| formula | space group | system | theory | remark | result |
|---|---|---|---|---|---|
| the reactant complex of the gas-phase oxidative addition Ru(PF3)4 + CH4 → RuH(CH3)(PF3)4 | - | singlet | r²SCAN-D4//ωB97X-D3(BJ) | not checked against measurements | enthalpy at 298 K relative to the separated reactants -29.7 kJ/mol |
| ZrHfO<sub>4</sub> | Pc | nearest-neighbor W<sub>Hf</sub>–Sr<sub>Hf</sub> pair, ordered alloy, ground-state structure in each charge state | DD-r²SCAN | its two charges lie on unlike sites or axes; not checked against measurements | transition level above valence band (-1/-2) 4.20 eV; pressure coefficient of the transition level's height above the valence band (-1/-2) 17 meV/GPa; pressure coefficient of the transition level's depth below the conduction band (-1/-2) -3 meV/GPa |
| ligand-exchange equilibrium [Ga(H<sub>2</sub>O)<sub>6</sub>]³⁺ + C<sub>5</sub>H<sub>8</sub>NO<sub>2</sub>⁻ ⇄ [Ga(C<sub>5</sub>H<sub>8</sub>NO<sub>2</sub>)(H<sub>2</sub>O)<sub>4</sub>]²⁺ + 2 H<sub>2</sub>O in aqueous medium | - | ligand, in any protonation state: L-prolinate | ωB97M-V/C-PCM//B3LYP-D4 with no outer waters | the same calculation in ωB97M-V/SMD missed its lab check | log10 of the binding constant at 25 °C 30.8 |
| H at an interstitial site in amorphous In-Ga-Zn oxide (In:Ga:Zn = 3:1:1 at. ratio) | - | realization no. 2 of the 168-atom cell, electron chemical potential at the CBM, atomic reference ½H<sub>2</sub> | HSE06 (relaxed in HSE06) | a learned potential made the glass; not checked against measurements | formation energy at the most stable site (charge -1, counting only the hydride at -1) 0.80 eV |
| isolated Al atom adsorbed at the B-type ledge of Re(0001) (triangular microfacet geometry) | - | - | r²SCAN+rVV10 | - | distance to the nearest Re atom (at the step's foot) 2.61 Å; magnitude of its Hirshfeld spin moment (at the step's foot) 0.00 μB |
| interstitial O<sub>2</sub> molecule in amorphous In-Ga-Zn oxide (In:Ga:Zn = 1:4:1) | - | - | DFT (r2SCAN) | a learned potential made the glass; not checked against measurements, and a related check on crystals missed | standard deviation over sites beside voids of the transition level (0/-2) 0.18 eV; standard deviation over sites beside voids of the transition level (0/-1) 0.34 eV; standard deviation over sites beside voids of the transition level (-1/-2) 0.25 eV |
| interstitially incorporated C close to where the Al<sub>2</sub>O<sub>3</sub> film meets the 4H-SiC(0001) substrate | - | interface 2, 4H-SiC(000-1) (C face) against a-Al<sub>2</sub>O<sub>3</sub>, site 0.6 Å into the Al<sub>2</sub>O<sub>3</sub>, nearest neighbours 1 C + 1 O for charge +2 and 1 Al + 1 C + 1 O for charge -4 | HISS | one site in one model; a metastable level in HSE06; includes a wider rearrangement of the stack; not converged with the cell's size; the same calculation in HSE06 missed its lab check | transition level above valence band of 4H-SiC (-1/-2) 1.65 eV; transition level above valence band of 4H-SiC (-2/-3) 2.34 eV; transition level above valence band of 4H-SiC (-3/-4) 1.90 eV |
| six-coordinate site of α-AlF<sub>3</sub>(01-12) | - | ligand transfer F* + TiCl4 → Cl* + TiFCl3, which hands Cl to a top Al atom (originally bonded to 6 F; already with 2 Cl in place of as many F), 1.92 nm² supercell | HSE06-D3(BJ)//r²SCAN+rVV10 | not checked against measurements | adsorption energy before reaction (negative if bound) -1.49 eV |
| short-circuited TaN(111)/Hf<sub>0.5</sub>Zr<sub>0.5</sub>O<sub>2</sub>(001)/TaN(111) capacitor with a polar Pca2_1 film and Ta-terminated electrodes | - | 8 cation planes thick, ordered alloy, rock-salt TaN strained to fit the film, abrupt single-domain model, polarization counted from cubic fluorite, with 1/2 O removed and 1/2 F added for each outermost cation at its top interface, polarized toward the top interface | PBEsol with a finer k-mesh on r²SCAN+rVV10 geometries | not checked against measurements; an electrode reconstructed; an electrode reconstructed in the reference capacitor; includes any change in the interface's reconstruction | energy change from the stoichiometric interface (relative to O2 and F2 at 0 K, uncorrected) 0.32 eV per O replaced |
| 4H-SiC | P63mc | interstitial Ru, net spin 0 μB at charge 0 and 1 μB at charge -1 | DFT (r2SCAN) | one charge is never the lowest (negative U); from an extrapolated curve; such barriers missed their lab check, and real ones can be far lower | classical capture barrier from the configuration-coordinate curves (electron capture at charge 0) 0.01 eV |
| AlSb | F-43m | Sb vacancy at the Sb core of the 30° Shockley partial, Burgers vector 1/6⟨112⟩, line along ⟨110⟩, glide plane (111), core structure: glide set, with its core atoms paired along the line, one defect per 17.5 Å of line | DFT (r2SCAN) | this method missed its lab check in Si; includes the potential of a charged line, which depends on the cell | binding energy to the dislocation (positive if they attract, charge -1) 1.80 eV; binding energy to the dislocation (positive if they attract, charge +1) 1.15 eV |
| a-InGaZnO (In:Ga:Zn = 1:3:2) | - | O atom (bonded to 2 Ga and 1 Zn; 2.93 Å from the defect) at an O vacancy holding one H (charge -1; as H on metal; the missing O was bonded to 2 Ga and 1 Zn; nearest metals Ga at 1.5 Å, Ga at 1.6 Å, Zn at 2.0 Å, Ga at 3.5 Å and Zn at 3.5 Å) | HSE06 on r²SCAN geometries | such values missed their lab check; a learned potential made the glass; metals trap two of the electrons, and in HSE06 such forms are almost never as stable as charge +1 | quadrupole coupling C_Q of ¹⁷O 5.28 MHz |
| InSb (F-43m) with Mg on 3.12% of the In sites (4.5×10²⁰ cm⁻³) | - | periodic array of neutral dopants, at the undoped r2SCAN+rVV10 lattice, no spin-orbit coupling | TASK on r²SCAN geometries | the same calculation in HSE06 missed its lab check | calculated change in the band gap on doping (between the host-like band edges) 0.082 eV |
| a single Pt adatom on Ti(0001) under 3% of biaxial tension | - | - | RPBE | the same calculation in r2SCAN+rVV10 missed its lab check on metal adatoms | adsorption energy from the free atom (negative if bound) -6.548 eV |
| hydrogen interstitial defect in a-In-Sn-O, In/Sn = 5/1 | - | average of all samples | HSE06 + transition-state theory with r²SCAN prefactors | a learned potential made the glass; the activation energy is too high, to judge by measurements on In-Ga-Zn oxides | activation energy of the defect's diffusivity (charge +1, 100 to 400 °C) 1.31 eV |
| hydrogen interstitial (H_i) in the vicinity of the monolayer MoS<sub>2</sub>/a-SiO<sub>2</sub> interface | - | 0.4 Å into the monolayer MoS2 from interface 1, bonded to 1 O at charge +1, bonded to 1 S at charge -1, Fermi level at the VBM of monolayer MoS2, against H2 molecules | HSE06+D3(BJ) | one site in one model; includes a wider rearrangement of the stack; its depth differs with its charge; not checked against measurements | formation energy (charge +1) -0.32 eV |
| β-Si3N4(0001) with 6.0 NH2 and 6.0 NH per nm² | - | band of the N-H stretch of weakly hydrogen-bonded NH bonded to two Si (one mode per cell) at the reacting site after the step N-HfCl3* + N2H4 → N-HfCl2(NHNH2)* + HCl (earlier: HfCl4 binds at N-H and loses Cl as HCl), 1.5 nm² cell | DFT (PBEsol) | the product may have lower forms | mean length of the stretching bonds 1.031 Å |
| (110)-oriented rutile SnO<sub>2</sub> with a bare surface | - | ligand transfer O* + COF2 → O-COF* + F*, which hands F to a top Sn atom (originally bonded to 5 O), 1.29 nm² supercell | ωB97M-V//r²SCAN+rVV10 | not checked against measurements; a barrierless path may exist; a higher saddle may lie on the way; sensitive to the slab's thickness; the saddle covers only a later part of the step; the saddle covers only part of the step | reverse barrier 1.80 eV |
| gas-phase ion-pair formation e⁻ + Ti(SiMe3)(OMe)3 → Ti(SiMe3)(OMe)2⁺ (rearranged) + OCH3⁻ + e⁻ | - | - | r²SCAN-D4//ωB97X-D3(BJ) | not checked against measurements | thermochemical threshold energy at 0 K 8.76 eV |
| first intermediate on the reaction path for Ge–Si cleavage by HF<sub>2</sub>⁻(aq) in SiGe modeled as the GeH<sub>2</sub>F-SiH<sub>3</sub> cluster | - | 3 further explicit waters, etchant at 1 mol/L, associative path; at this point: adduct | B3LYP-D4/C-PCM | - | Ge-Si distance (bond to the leaving group) 2.383 Å |
| SiCl(CH<sub>3</sub>)<sub>3</sub>(a) → SiCl(CH<sub>3</sub>)<sub>2</sub>(a) + CH<sub>3</sub>(a) on the tungsten (110) surface | - | - | harmonic transition-state theory on RPBE//rev-vdW-DF2 | the path may rise further; a lower path, on which other bonds change too, may exist; only an estimate, as no saddle converged; further bonds break past the saddle; the reactant is unbound in this method, so this means little | log10 of the forward rate constant in s⁻¹ (200 °C) 0.6; log10 of the forward rate constant in s⁻¹ (300 °C) 2.5; log10 of the forward rate constant in s⁻¹ (400 °C) 3.9 |
| amorphous In-Ga oxide (In:Ga = 1:1) | - | O atom (bonded to 1 In and 2 Ga; 3.50 Å from the defect) at an O vacancy (charge 0; the missing O was bonded to 3 In and 1 Ga; nearest metals In at 1.7 Å, In at 2.0 Å, In at 2.4 Å, Ga at 2.4 Å and Ga at 3.4 Å) | HSE06 on r²SCAN geometries | such values missed their lab check; a learned potential made the glass | quadrupole coupling C_Q of ¹⁷O 5.21 MHz |
| sinoite (Si<sub>2</sub>N<sub>2</sub>O) | - | nearest-neighbor N<sub>O</sub>–B<sub>Si</sub> pair, charge +1, spin 1/2, about C1 symmetry, nucleus: O with 2 Si at 1.60 to 1.64 Å, 4.02 Å from the atom with the most spin | r²SCAN on HSE06 geometries | in a test radical the isotropic part was over 25% off the all-electron value | isotropic ¹⁷O hyperfine coupling a -0.99 MHz; axial ¹⁷O hyperfine coupling b (A∥ = a + 2b) -1.43 MHz |
| metathesis reaction HfH<sub>2</sub>(CH<sub>3</sub>O)<sub>2</sub> + BH<sub>3</sub> → HfH<sub>3</sub>(CH<sub>3</sub>O) + BH<sub>2</sub>OCH<sub>3</sub> in the gas phase | - | - | ωB97X-D3(BJ) | - | Hf-O distance (reacting bond in the first reactant) 1.91 Å; Hf-O Mayer bond order (reacting bond in the first reactant) 1.07; Hirshfeld charge on the Hf in the first reactant 0.74 e; B-H distance (reacting bond in the second reactant) 1.20 Å; B-H Mayer bond order (reacting bond in the second reactant) 0.98; Hirshfeld charge on the B in the second reactant 0.18 e |
| clean Cu<sub>2</sub>O(111) slab | - | Si atom (in SiH3; bonded to 3 H, and to O and 2 Cu of the surface) of reacted Si2H6 (split into SiH3 (on Cu and O) and SiH3 (on Cu)), 0.81 nm⁻² coverage | HSE06 ΔSCF on r²SCAN+rVV10 geometries | not checked against measurements; another termination may be more stable; the surface is metastable, as it has a lower form; includes a rearrangement of the slab; other products may be lower | core-level Si 2p3/2 binding-energy shift (relative to Si bonded to 3 H and Si in gaseous Si2H6) 0.31 eV |
| amorphous In-Zn oxide (In:Zn = 1:1) | - | In atom (bonded to 5 O; to 6 O without the defect; 2.06 Å from the defect) at an O vacancy (charge 0; the missing O was bonded to 2 In and 2 Zn; nearest metals Zn at 1.7 Å, In at 1.8 Å, In at 2.1 Å, Zn at 2.3 Å and Zn at 3.0 Å) | LAK on r²SCAN geometries | such values missed their lab check, which had only other elements; a learned potential made the glass; the sign means little, as η is near 1 | quadrupole coupling C_Q of ¹¹⁵In -113 MHz |
| orthorhombic Pmc2₁ MgZnO<sub>2</sub> with Al at 1.3×10²¹ cm⁻³ on 6.25% of Zn sites | - | chemically ordered alloy, periodic neutral impurities, r2SCAN lattice of the undoped host, spin-orbit coupling neglected | DFT (r2SCAN) | not checked against measurements | Fermi level above the conduction band edge 1.091 eV |
| the aqueous oxidation of the Al-As bond of Al(OH)2(H2O)-AsH2 (a cluster model of AlAs) by H2O2 | - | 3 further explicit waters, etchant at 1 mol/L, multistep oxidation | ωB97M-V/SMD//B3LYP-D4 | this method missed its lab check; the metal has fewer neighbors than in many solids, so may react far more easily than its film; the metal may hold too few waters; ωB97M-V's barriers on metals are below measured ones | gas-phase electronic part of the Gibbs energy barrier at 25 °C 108.4 kJ/mol; continuum solvation part of the Gibbs energy barrier at 25 °C -49.3 kJ/mol; zero-point part of the Gibbs energy barrier at 25 °C -4.4 kJ/mol; thermal enthalpy part of the Gibbs energy barrier at 25 °C -0.2 kJ/mol; entropic (-TΔS) part of the Gibbs energy barrier at 25 °C 1.7 kJ/mol |
| aqueous Ge(OH)<sub>3</sub>-OGe(OH)<sub>3</sub> + H<sub>3</sub>PO<sub>4</sub> reaction (Ge–O cleavage, GeO<sub>2</sub> cluster model) | - | associative path, 1 extra explicit water, 1 M etchant | PBE0-D3(BJ)/SMD//B3LYP-D4 | this method missed its lab check; the change with temperature is unreliable | log10 of the Eyring rate per bond in s⁻¹ (80 °C, 1 mol/L of etchant) 6.0; log10 of the Eyring rate per bond in s⁻¹ (160 °C, 1 mol/L of etchant) 5.7 |
| diamond (C) | - | point defect Pd<sub>C</sub>, charge 0, spin 1, about C3v symmetry, nucleus: C with 4 C at 1.48 to 1.56 Å, 2.59 Å from the atom with the most spin, mean of 6 alike | hybrid DFT (HSE06) | - | principal ¹³C hyperfine value (smallest in size) -4.05 MHz; principal ¹³C hyperfine value (middle in size) -5.45 MHz; principal ¹³C hyperfine value (largest in size) -6.55 MHz; core-polarization part of the isotropic ¹³C hyperfine coupling 0.75 MHz |
| originally adsorbate-free (111) facet of bixbyite Y<sub>2</sub>O<sub>3</sub> after an uptake of 3.1 HBr per nm² | - | 1.94 nm² supercell | r²SCAN+rVV10 | a rebuilt layer, which a real surface needn't reach; from a provisional projection | mean ICOHP of the intact back bonds to O before the modification (surface Y bonded to 1 Br of the added atoms) -3.86 eV; mean ICOHP of the intact back bonds to O after the modification (surface Y bonded to 1 Br of the added atoms) -3.44 eV |
| dissociation of adsorbed Rh(CH<sub>2</sub>CHCH<sub>2</sub>)(CH<sub>2</sub>CHCH) into adsorbed Rh(CH<sub>2</sub>CHCH<sub>2</sub>) and CH<sub>2</sub>CHCH on the Al/Rh-terminated RhAl(110) surface bearing 3.0 I atoms per nm² | - | supercell area of 1.01 nm² | harmonic transition-state theory on r²SCAN+rVV10//rev-vdW-DF2 | the same calculation in rev-vdW-DF2 missed its lab check on clean surfaces' barriers; the barrier may be too high, as the path starts above the reactants' lowest state; the saddle has no imaginary mode on a rigid slab; the barrier may be too low, as DFT didn't follow the whole path | log10 of the forward rate constant in s⁻¹ (200 °C) -3.6; log10 of the forward rate constant in s⁻¹ (300 °C) -0.6; log10 of the forward rate constant in s⁻¹ (400 °C) 1.4; log10 of the backward rate constant in s⁻¹ (300 °C, per site at unit coverages) 0.3 |